Simulation summary

r2SCAN meta-GGA gives Si segregated at the Σ7 (321)[-111] symmetric tilt grain boundary in fcc Rh (substituting on the most compressed Rh site, one solute atom per 0.81 nm²) (remark: this method missed its lab check) a segregation energy from a substitutional site in bulk Rh (negative if bound) of -0.06 eV.